Simulation summary

| formula | space group | method | largest local moment [μ_B] | magnetisation μ_0M [T] | energy gain of the FM state over the most stable alternative spin configuration [meV per magnetic atom] |
|---|---|---|---|---|---|
| Li2FeF4 | P21/c | r2SCAN+U | 3.44 | 0.00 | -12 |